First-principles data

The (112) surface of CoPd7 in I4/mmm was studied in r2SCAN meta-GGA, where its vacuum work function equals 4.81 eV.
Within r2SCAN+rVV10, CaAl₁₂Si₄O₂₇ in P-3 is found to have an atomic volume of 8.8 Å3/atom.
Within r2SCAN meta-GGA, RbAlP(01-13) surface in P-3m1 is found to have a surface energy γ of 0.24 J/m^2.
Within vdW-DF-cx, Ge₂Te₃ in P-31m is found to have a formation energy of -0.03 eV/atom.